Simulation summary

| compound | space group | system | theory | remark | result |
|---|---|---|---|---|---|
| gas-phase electron-impact dissociative ionization e + HOCO → CO⁺ + OH + 2e | - | parent molecule: hydroxyformyl radical | r²SCAN-D4//ωB97X-D3(BJ) | not checked against measurements | thermochemical threshold E_th(0 K) 15.25 eV |
| amorphous HfO2 with 6.7 OH per nm² | - | reaction OH* + SiMe3(NHSiMe3) → hmds* + H2O (SiMe3(NHSiMe3) = hexamethyldisilazane), 1.19 nm² cell, gas at 10 Pa | transition-state theory on HSE06-D3(BJ)//r²SCAN+rVV10 | r2SCAN+rVV10 missed its lab check on sticking probabilities; one patch of a glass that a learned potential made; with estimated vibrations | log10 k_fwd (k_fwd in s⁻¹, adsorbed reactant) at 250 °C 0.6 |
| the reaction Zr(N(CH3)2)3* → Zr(N(CH3)2)2* + N(CH3)2* on Si-terminated ZrSi2(021) (axes c < a < b) | - | - | harmonic transition-state theory on rev-vdW-DF2 | this method missed its lab check on barriers | log10 of the forward rate constant in s⁻¹ at 200 °C 10.7; log10 of the forward rate constant in s⁻¹ at 300 °C 11.1; log10 of the forward rate constant in s⁻¹ at 400 °C 11.3; log10 of the reverse rate constant in s⁻¹ at 300 °C, per site at unit coverages 4.2 |
| WN | Pm-3m, #221 | Si interstitial migration | PBEsol on r²SCAN geometries | not checked against measurements; a structure wasn't relaxed in its final electronic state | E_m (3D) 6.93 eV; E_sol of Si at the highest saddle point (μ_Si = E_bulk) 6.23 eV |
| pyrite-type CuTe2 | - | r2SCAN-relaxed structure | r²SCAN + Boltzmann transport with a constant mean free path | this method missed its lab check; the bands' parts of the mean Hall coefficient nearly cancel, so unequal scattering could change even its sign | ordinary R_H at 295 K (low-field limit, negative if electron-like) 1.09 ×10⁻¹⁰ m³/C |
| Pt2Al3 | P-3m1, #164 | off-center Cl on the Al site, Wyckoff position 1a of Al | r²SCAN + defect scattering theory | not checked against measurements; spin-orbit coupling would change it | Tr(Δρ_0)/(3c) (c → 0) 29.3 μΩ cm per at.%; dilute-limit defect resistivity per at.% for current along a 23.2 μΩ cm per at.%; specific residual resistivity along the c axis (dilute limit) 41.6 μΩ cm per at.% |
| second activated complex formed as HF splits the silicon–oxygen bond of SiF3-OSiF3 (a cluster mimicking SiO2) in aqueous solution | - | 3 further explicit waters, etchant at 1 mol/L, associative path; at this point: Si-O forms | ωB97M-V/SMD//B3LYP-D4 | - | Wiberg bond order (WBO) of the silicon–oxygen bond to the leaving group 0.60; intrinsic atomic orbital partial charge on the central silicon atom 2.05 e; intrinsic atomic orbital (IAO) charge of the departing oxygen -1.03 e; Si-O Wiberg bond order (forming bond) 0.05 |
| Si(001)-2×1:H with one As substituent at the partner site of the first atom's dimer | - | reaction H* + H* → H2(g) (recombinative desorption) at neighbouring atoms of two dimers in one row (Si-H and Si-H), no H on As, 2.36 nm² surface cell | r²SCAN+rVV10 | - | d(H–H) at the TS (bond formed) 0.80 Å; TS bond length of the shorter of the two Si–H bonds that are cleaved 2.29 Å; TS bond length of the longer of the two Si–H bonds that are cleaved 2.31 Å; minimum possible magnitude of the imaginary frequency at the saddle point 307 cm⁻¹ |